Calculations on CsCuTeS3 (100) in P213 with HSE06, as a correction to r2SCAN+rVV10 (remark: about 0.4 eV less on a face of like energy) yield a HSE06 ionization potential of the most stable surface of 6.02 eV and an electron affinity χ calculated with HSE06 of 3.26 eV.